Simulation summary

Compound, Space group, Theory, Result
BaPtPb₃, I4mm, r²SCAN, total DOS at the Fermi energy calculated with SOC 0.30 per eV per atom
Ca₂GaSn₄, I4/mmm, r²SCAN, total DOS at the Fermi energy calculated with SOC 0.51 per eV per atom
MnAu₅Zn₆, Immm, r²SCAN, total DOS at the Fermi energy calculated with SOC 0.27 per eV per atom
PuCdSb₂, P4/nmm, r²SCAN+rVV10, total DOS at the Fermi energy calculated with SOC 1.00 per eV per atom
Ca2Pt2Al, C2/c, r²SCAN, total DOS at the Fermi energy calculated with SOC 0.28 per eV per atom; cohesion energy calculated with SO coupling 4.67 eV/atom
Ti3Bi, Cmcm, r²SCAN, total DOS at the Fermi energy calculated with SOC 0.88 per eV per atom
Pd₃Au₇, C2/m, r²SCAN, total DOS at the Fermi energy calculated with SOC 0.30 per eV per atom
Ti5Mn4Ir, P4/mmm, r²SCAN, total DOS at the Fermi energy calculated with SOC 0.67 per eV per atom; cohesion energy calculated with SO coupling 4.59 eV/atom
Co₅Pt, Amm2, r²SCAN, total DOS at the Fermi energy calculated with SOC 0.81 per eV per atom; cohesion energy calculated with SO coupling 4.73 eV/atom
Ca₄LaTe₅, I4/mmm, r²SCAN+rVV10, total DOS at the Fermi energy calculated with SOC 0.19 per eV per atom
TiAu₃Zn, C2/m, r²SCAN, total DOS at the Fermi energy calculated with SOC 0.40 per eV per atom
Mg₂RhIr₂Zn₅, P4/mbm, r²SCAN, total DOS at the Fermi energy calculated with SOC 0.35 per eV per atom; cohesion energy calculated with SO coupling 3.18 eV/atom
Ag₇Au₃Ga, P3m1, r²SCAN, total DOS at the Fermi energy calculated with SOC 0.33 per eV per atom
CaSb₂, Pnma, r²SCAN+rVV10, total DOS at the Fermi energy calculated with SOC 0.18 per eV per atom
EuHfAs₂, R-3m, r²SCAN, total DOS at the Fermi energy calculated with SOC 0.68 per eV per atom
SrIrIn3Ga, Pmma, r²SCAN, total DOS at the Fermi energy calculated with SOC 0.29 per eV per atom
NiRu₃Sb₈, P2/m, r²SCAN, total DOS at the Fermi energy calculated with SOC 0.28 per eV per atom
Ti₂IrPdCu₂Ga₂, P-4m2, r²SCAN, total DOS at the Fermi energy calculated with SOC 0.52 per eV per atom
Y₂Pt₄ZnSi₃, P-4m2, r²SCAN, total DOS at the Fermi energy calculated with SOC 0.45 per eV per atom; cohesion energy calculated with SO coupling 5.52 eV/atom
TiTa₂Al₂, P4/mbm, r²SCAN, total DOS at the Fermi energy calculated with SOC 0.56 per eV per atom; cohesion energy calculated with SO coupling 5.62 eV/atom
Pt₆Ga₈Ge, R-3, r²SCAN, total DOS at the Fermi energy calculated with SOC 0.19 per eV per atom
Ni₂Ir, Cmcm, r²SCAN, total DOS at the Fermi energy calculated with SOC 1.32 per eV per atom; cohesion energy calculated with SO coupling 5.15 eV/atom
ScMg₄Hf, P4/mmm, r²SCAN, total DOS at the Fermi energy calculated with SOC 0.56 per eV per atom; cohesion energy calculated with SO coupling 2.79 eV/atom
Pt₅AuZn₆, Cmmm, r²SCAN, total DOS at the Fermi energy calculated with SOC 0.20 per eV per atom